Task: estimate the r2SCAN+rVV10 result for Bi2IrO5 (No. 13).
Answer: cell volume per atom 15 Å3/atom